r2SCAN meta-GGA predicts that interstitial hydrogen (H_i) in HfO2 [#29] (charge -1, C1 symmetry, local vibrational mode: the highest of 3) has a KE(defect H)/KE(mode) of 0.98.
r2SCAN meta-GGA gives a sulfur–hydrogen defect pair (S_Si–H_i) in diamond cubic Si [#227] (charge +1, C3v symmetry, local vibrational mode: the highest of 2, mainly a stretch of Si-H) a KE(defect H)/KE(mode) of 0.97, a fraction of the mode's kinetic energy on a Si atom 1.51 Å from the defect's H atom of 0.03 and an angular deviation from ⟨111⟩ of the motion of the hydrogen atom in the defect of 0 °.
r2SCAN meta-GGA gives a nitrogen–nitrogen defect pair (N_i–N_i) in 4H-SiC (4H polytype, charge 0, C1 symmetry, local vibrational mode: the 4th highest of 5 found about its light atoms) (remark: may lie within the host's longitudinal optical band) a fraction of the mode's kinetic energy on a C atom 1.43 Å from the defect's N atom of 0.24, a fraction of the mode's kinetic energy on a nearby C atom (larger contribution of 2 such atoms) of 0.12, a proportion of the vibrational mode's kinetic energy carried by the defect N with the larger separation from its closest C of 0.10, a squared amplitude of the normalized mass-weighted eigenvector on a nearby C atom (smaller value of 2 such atoms) of 0.09, a fraction of the mode's kinetic energy on a Si atom 1.66 Å from the defect's N atom of 0.07 and a mode kinetic energy fraction on the defect N with the shorter nearest-neighbor N–C distance of 0.05.
r2SCAN meta-GGA predicts that a fluorine–hydrogen defect pair (F_i–H_i) in alpha-quartz SiO2 (charge 0, C1 symmetry, local vibrational mode: the 2nd highest of 3, a bend or wag of H across its bond to O, in a phonon gap) (remark: less sure, as it changed much in a smaller cell) has a KE(defect H)/KE(mode) of 0.81, a normalized kinetic energy distribution (KED) weight in the mode for a neighboring O atom 0.97 Å away from the defect's H of 0.05, a kinetic energy fraction of the mode localized on a Si atom near the defect of 0.04 and an angle between the c axis and the displacement of the defect H atom of 45 °.
r2SCAN meta-GGA gives an aluminum–carbon defect pair (Al_Si–C_Si) in beta-Si3N4 (charge -1, Cs symmetry, local vibrational mode: the highest of 2, in a phonon gap) a KE(defect C)/KE(mode) of 0.24, a normalized kinetic energy distribution (KED) weight in the mode for a neighboring N atom 1.58 Å away from the defect's C of 0.15, a mode kinetic energy fraction on N at 1.56 Å from the defect C atom (higher value of 2 such neighbors) of 0.12, a proportion of the vibrational mode's kinetic energy carried by an N neighbour 1.56 Å away from the C of the defect (lesser share of 2 such neighbours) of 0.10, a normalized kinetic energy distribution (KED) weight in the mode for a neighboring N atom 1.45 Å away from the defect's C of 0.02 and an angle between the c axis and the displacement of the defect C atom of 90 °.
r2SCAN meta-GGA predicts that a silicon-on-nitrogen substitution (Si_N) in wurtzite GaN [#186] (charge -1, C3v symmetry, local vibrational mode: the 2nd highest of 2, in a phonon gap) has a KE(defect Si)/KE(mode) of 0.55, a fraction of the mode's kinetic energy on a Ga atom 2.20 Å from the defect's Si atom of 0.11, a fraction of the mode's kinetic energy on a Ga atom 2.19 Å from the defect's Si atom of 0.05 and an angle between the c axis and the displacement of the defect Si atom of 16 °.